{"compound": "Hg2CdSeTe2", "space_group": "P3m1", "method": "LDA+SOC", "calculated band-gap energy [eV]": 0.00}
{"compound": "tetragonal Hf7Si", "space_group": "I4/mmm, #139", "method": "mTASK", "calculated band-gap energy [eV]": 0.00}
{"compound": "HfN", "space_group": "P63/mmc", "system": "-2.25% uniaxial strain along [0001], other dimensions held", "method": "HISS", "calculated band-gap energy [eV]": 0.00, "lab value": "unstrained HfN (Fm-3m): band gap = 0 eV (a metal, no gap)"}
{"compound": "tetragonal CuAl2PSe2", "space_group": "I-4m2, #119", "method": "M06-2X", "calculated band-gap energy [eV]": 4.63}
{"compound": "monoclinic Ga3BN2Sb2", "space_group": "Pm, #6", "method": "r2SCAN+D4+SOC", "calculated band-gap energy [eV]": 0.00}
{"compound": "monoclinic AlGaTe2", "space_group": "Cm, #8", "system": "-3% biaxial strain in the (001) plane", "method": "GLLB-SC", "calculated band-gap energy [eV]": 1.81}
{"compound": "tetragonal Ti4Fe2IrRh", "space_group": "P4/mmm, #123", "method": "PBEsol+DMFT", "calculated band-gap energy [eV]": 0.00}
{"compound": "rhombohedral Hg3Zn2S5", "space_group": "R3m, #160", "system": "+1% biaxial strain in the (11-20) plane", "method": "HSE06 hybrid DFT", "calculated band-gap energy [eV]": 0.94}